Simulation summary

Crystal  Symmetry  Method  N(E) within ~0.2 eV of EF [states/eV per atom]
Zn₂Sb  P4/nmm  PW91  0.360